RPBE gives F at the Σ11 (113)[1-10] symmetric tilt grain boundary in bcc Mo (one solute atom per 0.99 nm²) (remark: the same calculation in r2SCAN missed its lab check) a ΔE_seg for the most stable segregation site, bulk Mo substitutional reference (negative = attractive) of -2.47 eV.